Calculated properties

Compound & Case & Functional & Remark & Quadrupole coupling C_Q of ¹⁷O [MHz] & Field-gradient asymmetry η \\
\hline
amorphous In-Zn oxide (In:Zn = 1:1) & O atom (bonded to 3 In; 2.84 Å from the defect) at an O vacancy holding two H (charge 0; as two H on metals; the missing O was bonded to 3 In and 1 Zn; nearest metals Zn at 1.9 Å, In at 2.1 Å, In at 2.2 Å, In at 2.8 Å and In at 3.0 Å) & r²SCAN & such values missed their lab check; a learned potential made the glass & 3.64 & 0.58 \\